Simulation summary

Crystal; Symmetry; Theory; Bulk elastic modulus [GPa]
Co3LiGa2; P4/mmm; PBEsol; 149
ScIn₂AlN₄; I-4, #82; PET-OMat-S (machine-learned potential); 138
Ta₂RuCo₃Ni₂; Cmmm, #65; SevenNet-l3i5 (machine-learned potential); 238
ordered BaSe₀.₇₅Te₀.₂₅; I4/mmm, #139; PBEsol; 38
Hf₄PdCu; P4/mmm, #123; PBEsol; 138
Y₅LuRu₄Ni₂; I4/mmm, #139; PBEsol; 115
Y₂PtTe; R3m, #160; PBEsol; 74
TaIr; I4₁/amd, #141; PBEsol; 297